Calculations on Ti4FeS8 in C2/m with r²SCAN yield a largest local moment of 3.16 μB, a magnetisation μ_0M of 0.12 T, a magnitude of the spin polarization at the Fermi level of 54 % and an energy gain of the FM state over the most stable alternative spin configuration of 5.6 meV per magnetic atom.

Calculations on Mn5Ga2Al in I4/mmm with r²SCAN yield a largest local moment of 3.81 μB, a magnetisation μ_0M of 0.00 T, a magnitude of the spin polarization at the Fermi level of 0.00 % and an energy gain of the FM state over the most stable alternative spin configuration of -67 meV per magnetic atom.

Calculations on Ir12Ce2Ge7 in P-6 with r²SCAN (remark: the magnetic order is undecided) yield a largest local moment of 0.69 μB, a magnetisation μ_0M of 0.02 T, a magnitude of the spin polarization at the Fermi level of 28 % and an energy gain of the FM state over the most stable alternative spin configuration of -23 meV per magnetic atom.

Calculations on Sn15Ni16GeO48 in R3 with HSE06 (remark: the magnetic order is undecided) yield a largest local moment of 1.73 μB, a magnetisation μ_0M of 0.00 T and an energy gain of the FM state over the most stable alternative spin configuration of -1 meV per magnetic atom.

Calculations on V2Cr3Si3 in Ibam with r²SCAN yield a largest local moment of 2.25 μB, a magnetisation μ_0M of 0.00 T, a magnitude of the spin polarization at the Fermi level of 0.00 % and an energy gain of the FM state over the most stable alternative spin configuration of -52 meV per magnetic atom.

With r²SCAN, we obtain for Ti5Sb3 in Pnma (remark: the magnetic order is undecided) a largest local moment of 0.41 μB, a magnetisation μ_0M of 0.00 T and a magnitude of the spin polarization at the Fermi level of 0.00 %.

With r²SCAN, we obtain for Ag3GeO4 in P-43n a largest local moment of 0.16 μB, a magnetisation μ_0M of 0.11 T, a magnitude of the spin polarization at the Fermi level of 79 % and an energy gain of the FM state over the most stable alternative spin configuration of 10 meV per magnetic atom.

With r²SCAN, we obtain for CoMnSi2 in P2_1 a largest local moment of 1.79 μB, a magnetisation μ_0M of 0.54 T, a magnitude of the spin polarization at the Fermi level of 67 % and an energy gain of the FM state over the most stable alternative spin configuration of 15 meV per magnetic atom.

Calculations on Co7Hf4Ge6 in Im-3m with r²SCAN yield a largest local moment of 1.01 μB, a magnetisation μ_0M of 0.05 T, a magnitude of the spin polarization at the Fermi level of 95 % and an energy gain of the FM state over the most stable alternative spin configuration of -14 meV per magnetic atom.

Calculations on GaFe5 in Cmmm with r²SCAN yield a largest local moment of 2.82 μB, a magnetisation μ_0M of 2.11 T, a magnitude of the spin polarization at the Fermi level of 32 % and an energy gain of the FM state over the most stable alternative spin configuration of 82 meV per magnetic atom.

Calculations on Ti6PdGe in Pm-3 with r²SCAN (remark: the magnetic order is undecided) yield a largest local moment of 0.06 μB, a magnetisation μ_0M of 0.05 T, a magnitude of the spin polarization at the Fermi level of 14 % and an energy gain of the FM state over the most stable alternative spin configuration of 1 meV per magnetic atom.

Calculations on FeCo6 in I4/mmm with r²SCAN yield a largest local moment of 3.00 μB, a magnetisation μ_0M of 2.15 T, a magnitude of the spin polarization at the Fermi level of 68 % and an energy gain of the FM state over the most stable alternative spin configuration of 78 meV per magnetic atom.

Calculations on IrBa3O5 in P4/mmm with r²SCAN (remark: the magnetic order is undecided) yield a largest local moment of 0.39 μB, a magnetisation μ_0M of 0.07 T, a magnitude of the spin polarization at the Fermi level of 36 % and an energy gain of the FM state over the most stable alternative spin configuration of 3 meV per magnetic atom.

With PBE0, we obtain for Lu17Al6WO36 in P1 (remark: the magnetic order is undecided) a largest local moment of 1.45 μB and a magnetisation μ_0M of 0.05 T.

With r²SCAN, we obtain for Fe5B6 in Cmmm a largest local moment of 1.90 μB, a magnetisation μ_0M of 1.22 T, a magnitude of the spin polarization at the Fermi level of 45 % and an energy gain of the FM state over the most stable alternative spin configuration of 7 meV per magnetic atom.

Calculations on SnNi2U in Fm-3m with r²SCAN yield a largest local moment of 1.92 μB, a magnetisation μ_0M of 0.00 T, a magnitude of the spin polarization at the Fermi level of 0.00 % and an energy gain of the FM state over the most stable alternative spin configuration of -44 meV per magnetic atom.